Calculated properties

| Compound | System | Functional | Remark | C_Q (e²qQ/h) of ¹⁷O [MHz] | Electric-field-gradient (EFG) asymmetry η |
|---|---|---|---|---|---|
| amorphous InGaZnO4 | O atom (neighbours Zn at 1.92 Å (which has 4 O), Zn at 2.03 Å (4 O), In at 2.17 Å (6 O), In at 2.23 Å (6 O); 2.58 Å from the defect) at an O vacancy holding one H (charge +1; as H on metal; the missing O was bonded to 1 Ga and 2 Zn; nearest metals Ga at 1.7 Å, Zn at 2.2 Å, Zn at 2.3 Å, Ga at 3.2 Å and Ga at 3.4 Å) | LAK on r2SCAN geometries | such values missed their lab check; a learned potential made the glass | 2.32 | 0.22 |